1. Ni2PdO4 (#65): r²SCAN+U rms displacement of Ni along the a axis at 298 K 0.070 Å, RMS atomic displacement (Ni, b axis, 298 K) 0.070 Å, root mean square atomic displacement (Ni, ∥ c, 298 K) 0.063 Å, rms displacement of Pd along the a axis at 298 K 0.060 Å, RMS atomic displacement (Pd, b axis, 298 K) 0.051 Å, root mean square atomic displacement (Pd, ∥ c, 298 K) 0.047 Å